DFT results

Crystal & Symmetry & System & Functional & Remark & Theoretical E$_g$ [eV] & lab value \\
\hline
β-Li3PO4 & Pmn21 & -3% uniaxial strain along [100], other dimensions held & LDA & - & 6.11 & unstrained Li3PO4 (γ, Pnma): band gap = 8.0 eV (single crystal) \\
Sn$_5$SSe$_3$Te & No. 107 & - & HSE06 & - & 0.15 & - \\
AuHg$_2$GaTe$_4$ & No. 82 & - & PBEsol & - & 0.00 & - \\
C$_{26}$H$_{16}$O$_2$ & No. 14 & - & HSE06+D3(BJ) & doubtful: the cell isn't fully relaxed & 2.60 & - \\
LaAgW$_2$O$_8$ & No. 82 & +1.5% [110] uniaxial strain & HSE06 & - & 4.74 & - \\
Rb$_2$TiWN$_4$ & No. 82 & - & PBEsol0+SOC & - & 3.43 & - \\
Ti$_3$VS$_3$Se$_5$ & No. 156 & - & PBEsol+DMFT & - & 0.00 & - \\
KPdF$_3$ & No. 221 & - & rSCAN & - & 0.00 & - \\
413 MAX phase Ti$_4$AlN$_3$ & - & biaxially strained by +1% in the (10$\bar{1}$0) plane & HSE06 & - & 0.00 & unstrained Ti4AlN3 (P63/mmc): band gap = 0 eV (a metal, no gap) \\
scheelite-type ZrSiO$_4$ & - & under an applied pressure of 16 GPa & LDA (VWN) & - & 4.39 & ZrSiO4 (body-centred tetragonal, I41/amd) at ambient pressure: band gap = 6.5 eV (approximate) \\
Y$_2$S$_3$ & No. 70 & biaxially strained by +2% in the (001) plane, cell otherwise fixed & mBJ & - & 2.76 & unstrained Y2S3 (monoclinic, P21/m): band gap = 2.58 eV \\
Mo$_5$Ge$_3$ & No. 140 & - & HISS & - & 0.00 & band gap = 0 eV (metallic, no gap) \\